Computed values

compound  space group  case  theory  remark  transverse orbital magnetoresistance ratio averaged over three axes for field times mean free path of 100 T nm [%]  transverse orbital magnetoresistance ratio averaged over three axes for field times mean free path of 1000 T nm [%]  relative resistivity change from orbital motion in a longitudinal magnetic field, averaged over three axes at Bℓ = 100 T nm [%]  relative resistivity change from orbital motion in a longitudinal magnetic field, averaged over three axes at Bℓ = 1000 T nm [%]
orthorhombic Al2BaGe2  Pnma, no. 62  r2SCAN structure, axes b < a < c  LAK + Boltzmann transport with a constant mean free path  not checked against measurements; its Fermi surface is small, so slight doping could change this greatly  5.5  290  0.49  3.6
YIrSn  Pnma  r2SCAN structure, axes b < a < c  r2SCAN+SOC + Boltzmann transport with a constant mean free path  not checked against measurements  2.3  56  0.77  14